r²SCAN solubility by mass action in a pair-diffusion simulation predicts that 20 nm of Si with 7.5×10²⁰ cm⁻³ P on 1×10¹⁸ cm⁻³ B, after 0.0054 s at 1250 °C with 0.4 times the interstitials has a N_active at the surface of 30.7 10¹⁹ cm⁻³.

r²SCAN solubility by mass action in a pair-diffusion simulation predicts that 29 nm Si:P ([P] = 5×10²⁰ cm⁻³) on Si:Ga ([Ga] = 3×10¹⁷ cm⁻³) after a 1250 °C/0.0033 s anneal has a N_active at the surface of 32.3 10¹⁹ cm⁻³.

r²SCAN solubility by mass action in a pair-diffusion simulation predicts that 20 nm Si with [P] = 7×10²⁰ cm⁻³ on a background of [In] = 1×10¹⁸ cm⁻³ (anneal: 1250 °C, 0.0033 s) has a N_active at the surface of 33.4 10¹⁹ cm⁻³.

VASP (LDA) gives 60 nm P-doped Ge (2×10¹⁹ cm⁻³) on Ga-doped Ge (1×10¹⁶ cm⁻³) after annealing at 633 °C for 30 s a N_active at the surface of 1.91 10¹⁹ cm⁻³.